| Crystal | Symmetry | Functional | Effective mass of electrons [m0] |
|---|---|---|---|
| Cs4Mg2SiSn | #38 | r²SCAN | 0.32 |